Calculated properties

* bare amorphous HfO2, MoCl5 adsorbed on a full inhibitor layer of butanethiol (bound by BuSH → C4H9S* + H*; 0.8 per nm²), 1.19 nm² cell: rev-vdW-DF2//r2SCAN+rVV10 (remark: not checked against measurements; includes a rearrangement of the surface; one patch of a glass that a learned potential made) molecular adsorption energy (negative if bound) -2.30 eV
* a-SiO₂ with an OH site density of 4.1 sites/nm², benzotriazole adsorbed, slab cell with a surface area of 1.45 nm²: rev-vdW-DF2//r2SCAN+rVV10 (remark: not checked against measurements; one patch of a glass that a learned potential made; the slab has a lower form) molecular adsorption energy (negative if bound) -1.39 eV
* clean Cu(111), bis(cyclopentadienyl)cobalt adsorbed on a full inhibitor layer of acetylacetone (enol) (bound by Hacac → C5H7O2* + ½ H2; 2.7 per nm²), less one molecule per cell,, slab cell with a surface area of 1.48 nm²: optB88-vdW//r2SCAN+rVV10 (remark: not checked against measurements) molecular adsorption energy (negative if bound) -1.25 eV
* amorphous Si3N4 with 4.3 NH2 and 4.3 NH per nm², tricarbonyl(trimethylenemethane)ruthenium adsorbed on a full inhibitor layer of butyltrihydroxysilane (bound by Si(nBu)(OH)3 + NH2* → SiC4H11O3* + NH3; 3.4 per nm²), 1.16 nm² cell: optB88-vdW//r2SCAN+rVV10 (remark: not checked against measurements; one patch of a glass that a learned potential made; the slab has a lower form) molecular adsorption energy (negative if bound) -0.72 eV